Calculations on Ru in Im-3m with GGA-PBE (remark: doubtful: the cell is unstable against strain in DFT) yield an elastic constant C11 of 54.95 GPa, an elastic constant C12 of 395.8 GPa and an elastic constant C44 of 180.1 GPa.